- trigonal Cu7Si2 in No. 164, 12 GPa: MS2 volume 11 Å³ per atom
- tetragonal ordered CdSe0.2Te0.8 in No. 82: DFT-r2SCAN volume 34 Å³ per atom